DFT-r2SCAN predicts that Rb3NbF7 (space group Cm, No. 8) has an energy above the convex hull of 21 meV atom⁻¹, a cohesive energy (E_coh) of 4.53 eV atom⁻¹ and a ρ_calc of 3.72 g/cm3. DFT-r2SCAN gives AgPtBr2F4 (space group C2/m, No. 12) an E_form of -1.1 eV atom⁻¹.